Computed values

| Crystal | Space group | System | Method | Remark | Result | experimental value |
|---|---|---|---|---|---|---|
| rhombohedral MgSnBr₆ | R3̄, #148 | biaxially strained by -1.5% in the (0001) plane | PBEsol | without LO-TO splitting | top zone-centre optical mode 228 1/cm | - |
| monoclinic ordered W₀.₅Mo₀.₅Se₂ | Cm, #8 | - | HSE06+D3 | - | atomic volume 20.2 Å3/atom | - |
| monoclinic ordered AlGaS₂.₅Se₀.₅ | C2, #5 | - | SevenNet-l3i5 (machine-learned potential) | - | heat of formation -0.71 eV atom⁻¹ | - |
| rhombohedral ordered Ga₀.₃₇₅Al₀.₆₂₅As₀.₅P₀.₅ | R3m, #160 | - | PET-OMAD-S (machine-learned potential) | - | C44 34.87 GPa; νH 0.272; HV (empirical estimate) 6.004 GPa; longitudinal sound speed in the polycrystalline material 5.855 km s⁻¹; aggregate shear-wave velocity VS 3.279 km s⁻¹; Debye temperature from elastic constants 390.5 K | - |
| cubic TiTaNb₂ | F4̄3m, #216 | - | PET-OMat-S (machine-learned potential) | - | G_Hill 18.61 GPa; Young's modulus E in the Hill approximation 53.57 GPa; C11 181.0 GPa; C12 130.6 GPa; C44 15.16 GPa; νH 0.439 | - |
| MgSnN2 | P3m1 | - | PBEsol | - | C44 48.16 GPa; νH 0.297; longitudinal sound speed in the polycrystalline material 6.277 km s⁻¹; aggregate shear-wave velocity VS 3.373 km s⁻¹; Debye temperature from elastic constants 464.8 K | - |
| CrRu2Si | R-3m | - | HSE06 | - | calculated VBM–CBM gap 0.67 eV | - |
| orthorhombic Ga₃AsP₂ | Cmc2₁, #36 | - | r2SCAN | without LO-TO splitting | top zone-centre optical mode 376 1/cm | - |
| tetragonal ordered CoPt₄Zn₀.₅Cd₀.₅ | I4/mmm, #139 | - | HSE06 | - | atomic volume 15.0 Å3/atom | - |
| hexagonal Hf₄AsGaN₂ | P6̄m2, #187 | - | PET-MAD-S 1.6 (machine-learned potential) | - | C44 140.2 GPa; νH 0.209; longitudinal sound speed in the polycrystalline material 5.056 km s⁻¹; aggregate shear-wave velocity VS 3.066 km s⁻¹; Debye temperature from elastic constants 405.6 K | - |
| monoclinic Ag₂CdSiSe₃Te | Cm, #8 | biaxially strained by +1.5% in the (100) plane | DD-PBE0 | - | calculated min. direct gap 1.121 eV | - |
| monoclinic hafnium oxide | P2₁/c, #14 | - | r2SCAN+D3(BJ)-ATM | - | calculated VBM–CBM gap 4.60 eV | band gap = 5.7 eV (monoclinic) |
| trigonal ZnGa₂SnO₆ | P3̄m1, #164 | - | PBEsol+U+D3(BJ) | - | atomic volume 11.4 Å3/atom | - |
| rhombohedral Ca₃LaY₃O₉ | R3, #146 | - | PBEsol | - | atomic volume 15.3 Å3/atom | - |
| trigonal Y₃LuO₆ | P3m1, #156 | - | PBEsol | - | C13 103.4 GPa; C33 185.3 GPa; C44 87.29 GPa; νH 0.354; longitudinal sound speed in the polycrystalline material 5.676 km s⁻¹; aggregate shear-wave velocity VS 2.698 km s⁻¹ | - |
| orthorhombic rubidium hydrosulfide | Cmcm, #63 | - | HSE06 | - | calculated VBM–CBM gap 4.14 eV | - |